Calculated properties

compound  system  method  remark  binding energy to the wall (positive if they attract) [eV]  size of its energy difference between the two domains [eV]
wurtzite AlN with Sc on an Al site and O on an N site, paired, at the 180° domain wall on (10-10)  zigzag 180° wall of IDB* type, supercell charge +1, defect coordinates (0.333, 0.667, 0), (0.667, 0.333, 0) in the cell of the non-polar parent, A = 93 Å² per defect  LDA on r2SCAN+rVV10 geometries  not checked against measurements; uncorrected for its images' field, which can attract the wall  0.101  0.000
Zr substituting for Hf at the 180° domain wall on (010) in ferroelectric orthorhombic (Pca2_1) HfO2  with the tetragonal pattern reversed and the polar layers in register, which is locally Pbca, at -2% biaxial strain across the polar axis, charge 0, defect at (0, 0, 0) of the non-polar parent's cell, one defect per 52 Å² of wall  LDA on r2SCAN+rVV10 geometries  not checked against measurements  0.001  0.000